Calculated properties

| formula | space group | case | functional | remark | result |
|---|---|---|---|---|---|
| two-atom system of uncharged Mn and Se in free space | - | lowest-energy state found, separate α and β spatial orbitals | scalar-relativistic CCSD(T) | less sure, as one determinant describes the pair poorly; unlike r2SCAN's | N↑ − N↓ at 1.1 Å separation 1 |
| bare NiSi(010), in the setting Pnma, whose b is the shortest axis | - | reaction [C6H5N]H* + HfCl4 → [C6H5N]HfCl3* + HCl at a full inhibitor layer of aniline (bound by aniline → C6H6N* + H*; 2.7 per nm²), 1.13 nm² cell | r2SCAN+rVV10 | not checked against measurements; from a constrained structure, not a true saddle; the slab has a lower form | apparent activation energy relative to the separated reactants 0.91 eV; activation barrier from the adsorbed state 2.14 eV |
| amorphous HfO₂ surface with an OH density of 6.7 nm⁻² | - | reaction O-H* + HfCl4 → O-HfCl3* + HCl at a full inhibitor layer of acetylacetone (enol) (bound by Hacac + OH* → C5H7O2* + H2O; 3.3 per nm²), 1.19 nm² supercell, gas pressure 10 Pa | transition-state theory on ωB97M-V//r2SCAN+rVV10 | not checked against measurements; from a constrained structure, not a true saddle; one patch of a glass that a learned potential made; the top may be a constrained point on the way into the layer; with estimated vibrations | log10(k/s⁻¹) from the adsorbed state at 250 °C 7.6 |
| F2 adsorbed on hydroxylated monoclinic ZrO2(-111), with 4.5 bridging OH per nm² | - | coverage 0.75 per nm², reacted: split into 2 × F (on Zr), 1 F-F bond opened | r2SCAN+rVV10 | - | E_ads,nl (nonlocal dispersion part of the adsorption energy) -0.14 eV |
| the aqueous oxidation of the Si-Ge bond of SiH2F-GeH3 (a cluster model of SiGe) by peracetic acid | - | 3 further explicit waters, etchant at 1 mol/L, multistep oxidation | ωB97M-V/SMD//B3LYP-D4 | this method missed its lab check; in ωB97M-V/SMD it lies below a neighboring minimum, so is no barrier from that side | first transition-state free energy with respect to infinitely separated reactants (silicon–oxygen bond formation and hydrogen transfer, 25 °C) 35.0 kJ mol⁻¹ |
| the reaction CH3C(CH)C(CH)CH3* + O* → CH3C(C)C(CH)CH3* + OH* on Ru(10-11) | - | - | r2SCAN+rVV10//rev-vdW-DF2 | not checked against measurements | reaction energy relative to isolated adsorbed species, without coadsorbate interactions -0.09 eV |
| IrAl | Pm3̄m | nitrogen in an interstitial position (Nᵢ), site of lowest ZPE-uncorrected energy, 4 Al and 2 Ir around N | DFT (r2SCAN) | the real crystal is probably full of vacancies, unlike this ideal one | closest N-Al contact 1.85 angstrom; closest N-Ir contact 1.97 angstrom; separation of the nitrogen atom from the closest ideal N-neighboring iridium lattice site 1.57 angstrom |
| V_O near the a-HfO₂/a-In₃GaZn₂O₈ interface | - | interface 2, depth 3.4 Å into a-HfO₂, first shell of 4 Hf, Fermi energy at the a-In₃GaZn₂O₈ VBM, molecular O₂ as reference | DFT (r2SCAN) | one site in one model; a lower structure may be missing; not checked against measurements | E_form(q = +2) 0.36 eV |